- TaNb4N5 (#187): PET-OMAD-S (machine-learned potential) bulk modulus K 300 GPa
- hexagonal-diamond Ge (P63/mmc), (10-11) surface, 7.7 Å film, hydrogen-capped: r2SCAN calculated energy band gap 1.23 eV
- Bi4AsTeSe3Br (Cm): PBE+D3(BJ) mean separation ⟨d⟩ between tellurium and its 3 closest neighbors 3.000 Å, mean separation ⟨d⟩ between selenium and its 3 closest neighbors 2.901 Å
- GaAs(110) surface, 12.2 Å slab: LDA E_vac − E_CBM 4.41 eV; vs measured: electron affinity 4.07 eV (single crystal, (110) face, photoelectric threshold minus gap)